First-principles data

Lu$_2$Ti$_2$O$_7$ (space group C2/m) was studied in HSE06 hybrid DFT, where its shortest Lu–X distance (X in the first shell) equals 2.171 Å and its longest center-to-vertex distance in the Lu coordination polyhedron equals 2.257 Å.